First-principles data

| Formula | Symmetry | Case | Theory | Density [g/cm³] | Cohesive energy [eV/atom] | States at Fermi level [per eV per atom] |
|---|---|---|---|---|---|---|
| Zr10Al6N | P-31m | spin-restricted | r²SCAN | 5.23 | 5.05 | 0.858 |